Simulation summary

compound	system	functional	remark	result
polar o-phase (Pca21) Hf0.5Zr0.5O2 (101) film with 8 layers of metal ions and vacuum on both sides	c-axis polarization, alternating hafnium and zirconium planes, uptake of 1 H2O per face, negative face gaining 1 H⁺ from the positive face, both per 37 Å² cell	one-shot HSE06 on r²SCAN+rVV10 orbitals and geometries	not checked against measurements; the bare film is only metastable	energy change from the bare film (per cell, taking up H2O, negative if favorable) -4.376 eV
polar o-phase (Pca21) ZrO2 (011) film with 8 layers of metal ions and vacuum on both sides	polar axis along c, N substituted for O on the positive face and F for O on the negative face, 1 of each per 38 Å² cell	PBEsol on r²SCAN+rVV10 geometries	not checked against measurements; the bare film is only metastable	energy change from the bare film (per pair of charges put on the faces, taking up HF and NH3 and giving off H2O, negative if favorable) 0.034 eV
polar o-phase (Pca21) HfO2 (011) film with 6 layers of metal ions and vacuum on both sides	polar along c, each face carrying 3 H2O per 37 Å² cell, with 1 H⁺ fewer on the positive face and 1 more on the negative face	r²SCAN on r²SCAN+rVV10 geometries	not checked against measurements; the bare film is only metastable	energy change from the bare film (per cell, taking up H2O, negative if favorable) -9.834 eV